First-principles data

Compound  Symmetry  Case  Method  Remark  Result
Al2NP  Cm  C-for-P substitution (C_P) (site 1 of 2), substitution level 1/9  r²SCAN  -  lattice parameter along the a axis 5.978 Å; cell parameter along the b axis 10.27 Å; lattice parameter c 5.567 Å; average bond length at the dopant site (4 nearest neighbors) 2.041 Å; volume change per atom -2.544 %
Al5CoSc3  Amm2  Ir-for-Co substitution (Ir_Co), substitution level 1/4  HSE06  -  ΔE_sub -2.20 eV
AuBaLaTe3  Cmcm  Co-for-Au substitution (Co_Au), substitution level 1/6  r²SCAN  -  lattice parameter along the a axis 4.578 Å; cell parameter along the b axis 15.18 Å; lattice parameter c 11.87 Å; average bond length at the dopant site (4 nearest neighbors) 2.680 Å; volume change per atom -0.345 %
Au2InSr  R-3m  Pb-for-In substitution (Pb_In), substitution level 1/8  HISS  -  near-Fermi-level density of states (DOS, window half-width ≈ 0.4 eV) 0.381 states/eV per atom
MnP-type PtSi  -  -  AM05  -  near-Fermi-level density of states (DOS, window half-width ≈ 0.4 eV) 0.255 states/eV per atom
AuNiTi2(110) surface  P4mm  11.1-Å-thick slab  HSE06  -  near-Fermi-level density of states (DOS, window half-width ≈ 0.2 eV) 0.505 states/eV per atom
HfPdSi  P31m  neutral Pd-on-Si antisite defect (Pd_Si) (next to 3 Hf and 6 Pd), 27 atoms/cell  HISS  doubtful: the average over energy may be far from the value at the Fermi level itself, and can even change the other way  near-Fermi-level density of states (DOS, window half-width ≈ 0.4 eV) 0.266 states/eV per atom
MoIr  -  (110) film, about 10 Å thick ({100} on the underlying cubic axes), with Co for the outermost Ir  PBEsol+SOC  -  near-Fermi-level density of states (DOS, window half-width ≈ 0.2 eV) 1.081 states/eV per atom; highest atom-resolved orbital moment mL in absolute value 0.063 Bohr magnetons
ordered Zr0.25Ti0.75Se2  R-3m  -  rVV10  -  elastic stiffness constant C33 40.06 GPa; elastic stiffness constant C44 2.91 GPa; Poisson's ratio (Hill) 0.326
Hg2S4Si(100) surface  I-42m  8.7-Å-thick slab  LDA  doubtful: it includes the strain energy of another functional's geometry  γ_surf 0.28 J m-2
Ca5Ge3  I4/mcm  Si substituting for Ge (8-fold site), 1 in 12  rSCAN  -  near-Fermi-level density of states (DOS, window half-width ≈ 0.4 eV) 0.486 states/eV per atom
Al2As5Ga6P3  Pm  -  HSE06  -  calculated widest gap in the density of states around EF 1.938 eV; calculated energy gap between occupied and unoccupied states 1.938 eV
CaCd2Cs2O4  C2/m  S-for-O substitution (S_O) (6-fold site), substitution level 1/12  r²SCAN+D3(BJ)  -  ΔE_sub 1.11 eV
Hf6Zr2N  Fm-3m  (111) surface, 5.1 Å film  r²SCAN  -  WF 4.31 eV
K2NiF6  Fm-3m  -  PET-OMAD-S (machine-learned potential)  -  V/N 14.7 Å3/atom
Cd2OTe(110) surface  I-42d  8.2-Å-thick slab  PBEsol  -  γ_surf 0.42 J m-2
GeMgSr(100) surface  Pnma  11.6-Å-thick slab  PBEsol  -  γ_surf 1.11 J m-2
CuIr7  Fm-3m  neutral vacancy on the Cu sublattice (V_Cu), 32-atom cell, Ir-rich growth conditions  PBEsol  -  energy of formation 1.99 eV
AsCu3Se4  P-43m  Sb-for-Se substitution (Sb_Se), substitution level 1/16  r²SCAN  -  lattice parameter along the a axis 5.580 Å; average bond length at the dopant site (4 nearest neighbors) 2.560 Å; volume change per atom 1.216 %
Pd20Te7  R-3  Bi-for-Pd substitution (Bi_Pd) (site 3 of 4), substitution level 1/20  SG4  -  near-Fermi-level density of states (DOS, window half-width ≈ 0.4 eV) 0.477 states/eV per atom
F8SrY2  C2/m  -  r²SCAN  -  harmonic average of the effective mass of holes over crystal directions 3.993 m0; 50th-percentile optical transition energy 13.11 eV
ordered AlP0.5Sb0.5(110) surface  I-42d  6.2-Å-thick slab  PBEsol  -  WF 5.16 eV
Al2BAs3  Imm2  -  HSE12  -  calculated energy gap 1.67 eV
LuO4Y  Cm  -  r²SCAN  -  E_f -3.22 eV/atom
CdIn3P3Se3Zn2  Cm  -  PBEsol  -  theoretical density 5.103 g/cc; mean nearest-neighbour distance 2.445 Å; lattice parameter along the a axis 7.154 Å; cell parameter along the b axis 12.40 Å; lattice parameter c 7.140 Å; angle between the a and c axes of the conventional cell 109.5 °
Ba3CuIn(010) surface  C2/m  8.6-Å-thick slab  HSE06  doubtful: it includes the strain energy of another functional's geometry  γ_surf 0.30 J m-2
Ca2GaP3Pt7  F222  -  r²SCAN  -  near-Fermi-level density of states (DOS, window half-width ≈ 0.4 eV) 0.317 states/eV per atom
L21 AlHfNi2(110) surface  -  6.4-Å-thick slab  WC  -  WF 3.70 eV
RbBrCl2  P63/mmc  Se substituting for Br, 1 in 8  PBEsol  -  total spin magnetic moment of the cell 1 Bohr magnetons; maximum spin magnetic moment on a single atom 0.477 Bohr magnetons
Au8GeIn2(001) surface  Immm  5.9-Å-thick slab  r²SCAN  -  γ_surf 0.84 J m-2
NiPt  -  (001)-oriented film, around 8 angstroms thick, outermost nickel swapped out for ruthenium  HSE06  doubtful: the cells may be in different spin or electronic states, so their differences needn't come from the stated change  WF 5.30 eV
HgS2SeZn2  P3m1  -  PBEsol  -  B0 66 GPa